We ran r2SCAN+rVV10 on SnTi$_3$B in Pm$\bar{3}$m, no. 221 and found that its magnetic moment is 0.0 Bohr magnetons per atom.
When Ga16AsN15 in P3m1 is calculated with r2SCANh, the magnetic moment is 0.0 Bohr magnetons per atom.
When CeMg2Ge2 in P4/mmm is calculated with r2SCAN meta-GGA, the magnetic moment is 0.0 Bohr magnetons per atom.
When BeB$_2$ in Cmcm, no. 63 is calculated with r2SCAN+rVV10, the magnetic moment is 0.0 Bohr magnetons per atom.